Simulation summary

NiS<sub>6</sub>Ta<sub>2</sub> in C2/m, monoclinic by HSE06 → calculated direct band gap 0.81 eV
Cu<sub>2</sub>FeSe<sub>4</sub>Si in I-42m, tetragonal by HSE06 → calculated direct band gap 2.07 eV
IrPSe in P213 by HSE06 → calculated direct band gap 2.69 eV
lutetium tungstate (Lu<sub>2</sub>W<sub>3</sub>O<sub>12</sub>) in R32, rhombohedral by HSE06 → calculated direct band gap 5.62 eV
cesium lithium tungstate (CsLiWO<sub>4</sub>) in I-4, tetragonal by PBE → calculated direct band gap 4.72 eV
cubic perovskite RbHgF3 in Pm-3m by PBE0 → calculated direct band gap 5.81 eV, ρ<sub>calc</sub> 6.00 g/cm3, E<sub>compound</sub> − E<sub>competing</sub> phases 10 meV per atom
KNaO in P-43m by r2SCANh → calculated direct band gap 3.24 eV, ρ<sub>calc</sub> 2.48 g/cm3, E<sub>compound</sub> − E<sub>competing</sub> phases 60 meV per atom
ordered Cs<sub>0.8</sub>K<sub>0.2</sub>Br in R-3m, rhombohedral by r2SCAN+rVV10 → calculated direct band gap 4.82 eV